Simulation summary

Within r2SCAN+rVV10, Mo(110) on TaC(001) (rock salt structure) is found to have a reversible work per unit area to separate the interface into two free surfaces of 3.80 J/m2, a min(W<sub>sep</sub>, 2γ_metal) of 3.80 J/m2, an equilibrium wetting angle θ<sub>eq</sub> of 83 degrees and an interfacial spacing d of 1.64 Å. the tetragonal AgInS<sub>2</sub>(110)/cubic Ge(110) interface was studied in HSE06 (remark: not checked against measurements), where its valence band offset E<sub>v</sub>(AgInS<sub>2</sub>) − E<sub>v</sub>(Ge) equals -1.40 eV and its conduction band offset E<sub>c</sub>(AgInS<sub>2</sub>) − E<sub>c</sub>(Ge) equals -0.65 eV. Within r2SCAN+rVV10 with HSE06 band edges, Pnma LaAsTe(001) on C2/c MgGeO3(110) is found to have a valence band offset E<sub>v</sub>(LaAsTe) − E<sub>v</sub>(MgGeO<sub>3</sub>) of 4.19 eV and a conduction band offset E<sub>c</sub>(LaAsTe) − E<sub>c</sub>(MgGeO<sub>3</sub>) of 0.06 eV. Within r2SCAN+rVV10, orthorhombic IrSi(101) deposited on orthorhombic Cs<sub>2</sub>S<sub>3</sub>(110) is found to have a shortest nearest-neighbour distance across the interface of 2.11 Å and a potential step due to the interface dipole of 2.10 eV. Within r2SCAN with HSE06 band edges, a Ru<sub>2</sub>B<sub>3</sub>/ZnTe(001) Schottky junction (remark: this method failed its lab check) is found to have a Schottky barrier Φ<sub>n</sub> of 1.30 eV and a Schottky barrier Φ<sub>p</sub> of 0.66 eV. Within r²SCAN, a PdSi/Si(001) Schottky junction, with segregated Ba is found to have an interface energy per unit area of 0.81 J/m2. H_i at the ZrB<sub>2</sub>(0001)/GaN(0001) interface (2.85×10¹⁴/cm²) was studied in r²SCAN (remark: the reference site may not be converged; a lone dopant may differ; an idealized interface; this method failed its lab check on Si and Ge), where its energy of segregation to the interface from within GaN equals -3.12 eV, its energy of segregation to the interface from within ZrB<sub>2</sub> equals -1.85 eV and its energy of partitioning from GaN into ZrB<sub>2</sub> equals -1.28 eV. a LaCu<sub>2</sub>/Ge(001) Schottky junction was studied in r2SCAN with HSE06 band edges (remark: this method failed its lab check), where its Schottky barrier Φ<sub>n</sub> equals 0.31 eV and its Schottky barrier Φ<sub>p</sub> equals 0.34 eV. Within r²SCAN, the Pb impurity in Mo at T = 650 K is found to have an intergranular segregation free energy of -1.435 eV, a GB segregation energy at the energetically preferred site of -1.705 eV and a solute relaxation volume of 6.362 Å³. the amorphous Ta<sub>0.9</sub>Sr<sub>0.1</sub>O<sub>2.35</sub>/GaAs heterojunction was studied in r2SCAN with hybrid band edges (remark: a learned potential made the glass; this method failed its lab check), where its ΔE<sub>c</sub> (barrier for electrons) equals 1.074 eV and its ΔE<sub>v</sub> (barrier for holes) equals 3.429 eV. a Na(110) coating on Ti-terminated Ti<sub>5</sub>Si<sub>3</sub>(10−11) was studied in r2SCAN+rVV10, where its reversible work per unit area to separate the interface into two free surfaces equals 1.15 J/m2, its min(W<sub>sep</sub>, 2γ_metal) equals 0.53 J/m2, its equilibrium wetting angle θ<sub>eq</sub> equals 0 degrees and its interfacial spacing d equals 2.17 Å. Within r²SCAN, largely disordered Lu3Ca on amorphous HfO2 (remark: a learned potential made the glass) is found to have a work function of the metal surface exposed by separating the interface of 2.956 eV and an unrelaxed work of separation of 4.666 J/m2. cubic CaS(100) deposited on tetragonal Cu<sub>2</sub>CdGeSe<sub>4</sub>(001) was studied in r2SCAN+rVV10, where its work per unit area to separate the interface into two free surfaces equals 0.68 J/m2, its shortest nearest-neighbour distance across the interface equals 2.27 Å and its potential step due to the interface dipole equals -0.84 eV. I4/mmm Bi2O2Se(103) on Immm RbO(001) was studied in r2SCAN+rVV10, where its work per unit area to separate the interface into two free surfaces equals 0.40 J/m2, its shortest nearest-neighbour distance across the interface equals 2.83 Å and its potential step due to the interface dipole equals 2.70 eV. Within r²SCAN, LuSi on Si(001), with segregated Se is found to have an interface energy per unit area of 0.84 J/m2. Within r2SCAN+rVV10 with HSE06 band edges, the mullite-type Bi<sub>2</sub>Al<sub>4</sub>O<sub>9</sub>(001)/monoclinic As<sub>2</sub>Te<sub>3</sub>(001) interface is found to have a valence band offset E<sub>v</sub>(Bi<sub>2</sub>Al<sub>4</sub>O<sub>9</sub>) − E<sub>v</sub>(As<sub>2</sub>Te<sub>3</sub>) of -2.05 eV and a conduction band offset E<sub>c</sub>(Bi<sub>2</sub>Al<sub>4</sub>O<sub>9</sub>) − E<sub>c</sub>(As<sub>2</sub>Te<sub>3</sub>) of 1.14 eV.